First-principles data

sudburyite (PdSb) in P63/mmc was studied in GGA-PBEsol, where its (ρλ)_avg over directions equals 10.16 10⁻¹⁶ Ω m², its in-plane ρ_0 × λ (⊥ c) equals 10.07 10⁻¹⁶ Ω m², its ρ × λ parallel to the c axis equals 10.36 10⁻¹⁶ Ω m², its Poisson's ratio (Voigt–Reuss–Hill average) equals 0.370, its longitudinal sound speed in the polycrystalline material equals 4.239 km/s and its v_t (polycrystal) equals 1.926 km/s.
Within r²SCAN, ordered NbAs0.5P0.5 in No. 187 is found to have a (ρλ)_avg over directions of 49.00 10⁻¹⁶ Ω m², an in-plane ρ_0 × λ (⊥ c) of 66.12 10⁻¹⁶ Ω m², a ρ × λ parallel to the c axis of 32.28 10⁻¹⁶ Ω m², a Poisson's ratio (Voigt–Reuss–Hill average) of 0.241, a longitudinal sound speed in the polycrystalline material of 6.762 km/s and a v_t (polycrystal) of 3.951 km/s.
Within GGA-PBEsol, zirconium tantalum boride (ZrTaB2) in No. 123 is found to have a (ρλ)_avg over directions of 9.790 10⁻¹⁶ Ω m², an in-plane ρ_0 × λ (⊥ c) of 9.864 10⁻¹⁶ Ω m², a ρ × λ parallel to the c axis of 9.646 10⁻¹⁶ Ω m², a Poisson's ratio (Voigt–Reuss–Hill average) of 0.245, a longitudinal sound speed in the polycrystalline material of 6.442 km/s and a v_t (polycrystal) of 3.743 km/s.
AgNiSn2 intermetallic in No. 164 was studied in r²SCAN, where its (ρλ)_avg over directions equals 11.19 10⁻¹⁶ Ω m², its in-plane ρ_0 × λ (⊥ c) equals 9.631 10⁻¹⁶ Ω m², its ρ × λ parallel to the c axis equals 16.54 10⁻¹⁶ Ω m², its Poisson's ratio (Voigt–Reuss–Hill average) equals 0.316, its longitudinal sound speed in the polycrystalline material equals 4.041 km/s and its v_t (polycrystal) equals 2.094 km/s.
Within GGA-PBEsol, lithium gold germanide (LiAuGe) in No. 194 is found to have a (ρλ)_avg over directions of 11.82 10⁻¹⁶ Ω m², an in-plane ρ_0 × λ (⊥ c) of 13.85 10⁻¹⁶ Ω m², a ρ × λ parallel to the c axis of 9.146 10⁻¹⁶ Ω m², a Poisson's ratio (Voigt–Reuss–Hill average) of 0.364, a longitudinal sound speed in the polycrystalline material of 3.419 km/s and a v_t (polycrystal) of 1.580 km/s.
Within GGA-PBEsol, TiMoGe in P3m1 is found to have a (ρλ)_avg over directions of 16.71 10⁻¹⁶ Ω m², an in-plane ρ_0 × λ (⊥ c) of 16.24 10⁻¹⁶ Ω m², a ρ × λ parallel to the c axis of 17.72 10⁻¹⁶ Ω m², a Poisson's ratio (Voigt–Reuss–Hill average) of 0.424, a longitudinal sound speed in the polycrystalline material of 5.043 km/s and a v_t (polycrystal) of 1.829 km/s.
AuCuGe2 in P-3m1 was studied in GGA-PBEsol, where its (ρλ)_avg over directions equals 8.992 10⁻¹⁶ Ω m², its in-plane ρ_0 × λ (⊥ c) equals 8.008 10⁻¹⁶ Ω m², its ρ × λ parallel to the c axis equals 11.92 10⁻¹⁶ Ω m², its Poisson's ratio (Voigt–Reuss–Hill average) equals 0.374, its longitudinal sound speed in the polycrystalline material equals 3.858 km/s and its v_t (polycrystal) equals 1.729 km/s.
NiAl intermetallic in No. 187 (using the TiAl cell parameters) was studied in GGA-PBEsol, where its (ρλ)_avg over directions equals 11.42 10⁻¹⁶ Ω m², its in-plane ρ_0 × λ (⊥ c) equals 13.95 10⁻¹⁶ Ω m² and its ρ × λ parallel to the c axis equals 8.373 10⁻¹⁶ Ω m².
Within GGA-PBEsol, tungsten hafnium silicide (WHfSi) in No. 107 is found to have a (ρλ)_avg over directions of 17.85 10⁻¹⁶ Ω m², an in-plane ρ_0 × λ (⊥ c) of 18.03 10⁻¹⁶ Ω m², a ρ × λ parallel to the c axis of 17.49 10⁻¹⁶ Ω m², a Poisson's ratio (Voigt–Reuss–Hill average) of 0.313, a longitudinal sound speed in the polycrystalline material of 4.740 km/s and a v_t (polycrystal) of 2.471 km/s.
hafnium ruthenium nitride (HfRuN) in No. 156 was studied in GGA-PBEsol, where its (ρλ)_avg over directions equals 9.443 10⁻¹⁶ Ω m², its in-plane ρ_0 × λ (⊥ c) equals 12.64 10⁻¹⁶ Ω m², its ρ × λ parallel to the c axis equals 6.269 10⁻¹⁶ Ω m², its Poisson's ratio (Voigt–Reuss–Hill average) equals 0.362, its longitudinal sound speed in the polycrystalline material equals 5.012 km/s and its v_t (polycrystal) equals 2.331 km/s.
scandium sulfide (ScS) in No. 194 was studied in GGA-PBEsol, where its (ρλ)_avg over directions equals 13.43 10⁻¹⁶ Ω m², its in-plane ρ_0 × λ (⊥ c) equals 16.43 10⁻¹⁶ Ω m², its ρ × λ parallel to the c axis equals 9.841 10⁻¹⁶ Ω m², its Poisson's ratio (Voigt–Reuss–Hill average) equals 0.241, its longitudinal sound speed in the polycrystalline material equals 7.365 km/s and its v_t (polycrystal) equals 4.304 km/s.
Within r²SCAN, ε-TiH2 is found to have a (ρλ)_avg over directions of 15.90 10⁻¹⁶ Ω m², an in-plane ρ_0 × λ (⊥ c) of 16.58 10⁻¹⁶ Ω m², a ρ × λ parallel to the c axis of 14.69 10⁻¹⁶ Ω m², a Poisson's ratio (Voigt–Reuss–Hill average) of 0.423, a longitudinal sound speed in the polycrystalline material of 6.823 km/s and a v_t (polycrystal) of 2.498 km/s.
TiMo2 intermetallic in No. 164 was studied in r²SCAN, where its (ρλ)_avg over directions equals 7.009 10⁻¹⁶ Ω m², its in-plane ρ_0 × λ (⊥ c) equals 6.859 10⁻¹⁶ Ω m², its ρ × λ parallel to the c axis equals 7.330 10⁻¹⁶ Ω m², its Poisson's ratio (Voigt–Reuss–Hill average) equals 0.348, its longitudinal sound speed in the polycrystalline material equals 5.976 km/s and its v_t (polycrystal) equals 2.884 km/s.
Within GGA-PBEsol, ZrRuN in P4/nmm is found to have a (ρλ)_avg over directions of 9.887 10⁻¹⁶ Ω m², an in-plane ρ_0 × λ (⊥ c) of 7.280 10⁻¹⁶ Ω m² and a ρ × λ parallel to the c axis of 34.81 10⁻¹⁶ Ω m².
vanadium titanium carbide (VTiC) in No. 160 was studied in GGA-PBEsol, where its (ρλ)_avg over directions equals 8.700 10⁻¹⁶ Ω m², its in-plane ρ_0 × λ (⊥ c) equals 9.395 10⁻¹⁶ Ω m², its ρ × λ parallel to the c axis equals 7.579 10⁻¹⁶ Ω m², its Poisson's ratio (Voigt–Reuss–Hill average) equals 0.383, its longitudinal sound speed in the polycrystalline material equals 6.843 km/s and its v_t (polycrystal) equals 2.983 km/s.
AlB2-type MoB2 (using the NbB2 cell parameters) was studied in GGA-PBEsol, where its (ρλ)_avg over directions equals 5.288 10⁻¹⁶ Ω m², its in-plane ρ_0 × λ (⊥ c) equals 5.847 10⁻¹⁶ Ω m², its ρ × λ parallel to the c axis equals 4.440 10⁻¹⁶ Ω m², its Poisson's ratio (Voigt–Reuss–Hill average) equals 0.276, its longitudinal sound speed in the polycrystalline material equals 7.812 km/s and its v_t (polycrystal) equals 4.348 km/s.